DFT results

rigid-ion Morse (force field) predicts that SnGe2SiO8 (P2/m) has a GH of 133.9 GPa, an E_VRH of 344.9 GPa, a Hill-averaged Poisson ratio of 0.288, an isotropic aggregate VP of 8.676 km s⁻¹, a polycrystalline transverse sound velocity of 4.735 km s⁻¹ and a θD from elastic constants of 736.4 K. GGA-PBE gives ordered Mg₀.₅Zn₀.₅O (Cm, monoclinic) a formation energy per atom of -2.02 eV/atom. r²SCAN predicts that Co4N (P-43m) (remark: doubtful: it includes the strain energy of another functional's geometry) has a formation energy per atom of 0.36 eV/atom. r²SCAN gives CdTaVO₆ (P1̄, triclinic) (33% unlike-species pairs, P1̄ ordering) (remark: doubtful: it includes the strain energy of another functional's geometry) an energy relative to the Cm ordering of -13.15 meV atom⁻¹. LDA predicts that SnCl₄ (P4̄3m, cubic) has a GH of 6.69 GPa, an E_VRH of 17.10 GPa, an elastic modulus C11 of 18.63 GPa, an elastic modulus C12 of 9.85 GPa and an elastic modulus C44 of 8.88 GPa. HSE06@PBE gives NaBS2 (P21/c) a computed bandgap of 3.16 eV. TASK predicts that CdZn₂S₂Se (P3m1, trigonal) has an electron effective mass m* of 0.22 m_0. GGA-PBEsol gives ScNi2Si2 (I4/mmm) (on the lattice of LaNi2Si2) a mean nearest-neighbour distance of 2.501 Å and an average Sc-site bond length (18 nearest neighbors) of 3.183 Å. SevenNet-l3i5 (machine-learned potential) predicts that CdHgS2 (R3m) has a cell volume per atom of 26.7 A^3/atom. GW (G₀W₀@LDA) gives zinc blende AlP (F4̄3m, cubic) a computed bandgap of 2.40 eV. Measurements on it find a band gap of 2.42 eV (zincblende, 300 K, indirect). PBE0 predicts that Hg₆SSe₅ (R3, rhombohedral) has a computed bandgap of 0.75 eV. GGA-PBEsol predicts that rock-salt ZrN (Fm-3m) (+3% biaxial strain in the (001) plane) has a near-Fermi-level density of states (DOS, window half-width ≈ 0.2 eV) of 0.342 states/eV per atom, an average vF of 9.791 10⁵ m/s, an E_strain of 38.58 meV atom⁻¹ and a mean in-plane stress (negative in compression) of 16.16 GPa. GGA-PBEsol predicts that LaAgOS (P3m1, trigonal) (uniaxially strained by +1.2% along [11̄00]) has an E_strain of 0.312 meV atom⁻¹ and a tension-positive uniaxial stress of 0.455 GPa. PET-OMAD-S (machine-learned potential) gives ZrNb₂Mo₃N₆ (P3m1, trigonal) a GH of 175.9 GPa, an E_VRH of 442.4 GPa, an elastic modulus C11 of 478.0 GPa, an elastic modulus C12 of 198.3 GPa, an elastic modulus C13 of 191.6 GPa and an elastic modulus C33 of 637.6 GPa. GGA-PBEsol gives CoCu₂ (I4/mmm, tetragonal) ([001], [100] shear strain component = +1.2%) a near-Fermi-level density of states (DOS, window half-width ≈ 0.2 eV) of 0.824 states/eV per atom, an average vF of 3.539 10⁵ m/s, a near-EF spin polarization of -61.66 %, a maximum local spin moment of 1.575 Bohr magnetons, an E_strain of 0.532 meV atom⁻¹ and a shear component of the stress tensor of 1.275 GPa. PET-MAD-S 1.6 (machine-learned potential) gives AgInSTe (I2₁2₁2₁, orthorhombic) (-2.25% [010] uniaxial strain, lateral dimensions fixed) an E_strain of 2.877 meV atom⁻¹ and a tension-positive uniaxial stress of -1.439 GPa. SCAN gives ordered In₀.₈Ga₀.₂P₀.₈As₀.₂ (Imm2, orthorhombic) an electron effective mass m* of 0.06 m_0. LDA predicts that 1T-TaSe₂ (-3% biaxial strain in (0001), no Poisson relaxation) has a near-Fermi-level density of states (DOS, window half-width ≈ 0.2 eV) of 0.445 states/eV per atom and an average vF of 6.571 10⁵ m/s. GGA-PBE predicts that Cr₂NiB₂ (Cmcm, orthorhombic) has a formation energy per atom of -0.39 eV/atom. GGA-PBEsol predicts that face-centered cubic Ag has a near-Fermi-level density of states (DOS, window half-width ≈ 0.2 eV) of 0.263 states/eV per atom, an average vF of 14.21 10⁵ m/s and a melting temperature Tm of 1210 K. In the lab, it shows a melting point of 960.8 °C (ccp). GGA-PBEsol gives TiTa2Nb3N6 (P3m1) (-1.6% biaxial strain in the (0001) plane) a near-Fermi-level density of states (DOS, window half-width ≈ 0.4 eV) of 0.288 states/eV per atom, an E_strain of 13.61 meV atom⁻¹ and a mean in-plane stress (negative in compression) of -13.09 GPa. GGA-PBE predicts that IrIn2 (Fddd) (+0.8% biaxial strain in the (010) plane) has a first-shell Ir bond distance (max.) of 2.887 Å and a strain along the (010) plane normal of -0.735 %. GGA-PBE predicts that ordered PbW₀.₅Mo₀.₅O₄ (I4̄, tetragonal) ((100) biaxial strain, ε = -1.5%) has a unit cell dimension c of 12.08 Å, a volumetric mass density of 7.382 g/cm³, a mean nearest-neighbour distance of 1.931 Å, a shortest W–neighbor distance in the first coordination shell of 1.806 Å, a first-shell W bond distance (max.) of 1.808 Å and a strain along the (100) plane normal of 1.725 %. Measurements on unstrained PbW0.5Mo0.5O4 (alloy, tungstenian wulfenite (chillagite), I41/a) find a density of 7.5 g/cm³ (single crystal, natural mineral, specific gravity, W:Mo about 1:1). vdW-DF2 gives CdHgBe₃Se₅ (Imm2, orthorhombic) (+2.4% [100] uniaxial strain, lateral dimensions fixed) a mh* (harmonic average over directions) of 0.315 m_0.